Simulation summary

Calculations on HfTiN2BrCl in Pm with r2SCAN+rVV10 (remark: doubtful: it includes the strain energy of another functional's geometry) yield an excess enthalpy over a mechanical mixture of P21/m HfTiN2Cl2 and P21/m HfTiN2Br2 of 2.014 meV atom⁻¹.